Task: estimate the r²SCAN+U+rVV10 result for Li2WBr6 in R-3.
Answer: energy above hull 0.0 meV/atom and density 4.87 g/cm³

Q: What does HSE06 give for a (0001)-oriented surface of rhombohedral magnesium rhodium fluoride (MgRhF6) in R-3 (top layer 3 F, then Rh, from the bulk band edges)?
A: The electron affinity is 8.2 eV.

Task: estimate the r2SCAN result for the (010) surface of Sc5As2Se in Pnma (ending in As over Sc).
Answer: surface energy 1.2 J/m²

Task: estimate the r²SCAN+U result for a random solid solution of Y0.25Ca0.75TiO3 in Pnma.
Answer: mean nearest neighbour distances (Y–O) 2.43 Å and mean nearest neighbour distances (Ca–O) 2.50 Å

Task: estimate the r²SCAN+rVV10 with HSE06 band edges result for O on S's site in GeS2 in P42/nmc (in the growth that favours it most).
Answer: formation energy with Fermi level in mid gap 0.62 eV

Q: What does r²SCAN with HSE06 band edges give for Cu on Zn's site in Zn3P2S8 in P-4n2 (site 2a at 0 0 0) (remark: further charges may be stable)?
A: The transition level above valence band (0/-1) is 0.90 eV and the transition level below conduction band (0/-1) is 2.56 eV.

Q: What does r²SCAN+U give for the (011) surface of Ca2Fe(PO4)2·4H2O in P-1 (ending in CaH over 2 O)?
A: The moment within spheres of topmost atoms (Fe) is 3.42 μB.

Q: What does r²SCAN+rVV10 give for a self-trapped hole in Sr2AlGeP in P21/m (remark: no self-trapped carrier was found)?
A: The trapping energy is 0.00 eV.

Task: estimate the r²SCAN with HSE06 band edges result for a neodymium-on-germanium substitution in alpha-Ge3N4 (6c (0.08, 0.51, 0)).
Answer: emission width at 300 K (electron capture at charge 0) 0.53 eV

Task: estimate the r²SCAN+rVV10 result for In(TeO3)Br in P21/c.
Answer: nearest neighbours (Te–O) 1.90 Å, nearest neighbours (In–O) 2.12 Å and nearest neighbours (In–Br) 2.72 Å

Task: estimate the r²SCAN+rVV10 with HSE06 band edges result for a vacancy on the copper sublattice in monoclinic Cu2HgSiTe3S in Cm.
Answer: transition level above valence band (0/-1) 0.02 eV and transition level below conduction band (0/-1) 0.77 eV

Q: What does r²SCAN+U give for a random solid solution of V0.5Pd0.5F3 in C2/c?
A: The mean nearest neighbour distances (V–F) is 1.90 Å and the mean nearest neighbour distances (Pd–F) is 2.10 Å.

Task: estimate the r2SCAN result for the (100) surface of Hf2PdSb3 in P-4m2 (ending in half a plane of HfSb2 over HfPdSb).
Answer: outer atoms move out from slab middle (Hf) -0.39 Å

Q: What does HSE06 give for an indium-on-hafnium substitution paired with an indium-on-hafnium substitution in monoclinic HfO2 in P21/c?
A: The net spin moment (charge 0) is 0 μB and the net spin moment (charge -2) is 0 μB.

Q: What does r²SCAN with HSE06 band edges give for hydrogen in an interstitial position in columbite-type MgNb2O6?
A: The emission width at 300 K (hole capture at charge 0) is 0.58 eV.

Task: estimate the r2SCAN result for a (100)-oriented surface of monoclinic strontium gallium oxide (SrGa2O4) in P21/c (top layer half a plane of O, then half a plane of Sr, half a plane of O and O, from the bulk band edges).
Answer: electron affinity 2.1 eV